Simulation summary

LDA predicts that Pb2HfTiO6 (P4/mmm) has a hole mass (harmonic mean over directions) of 0.411 m_e.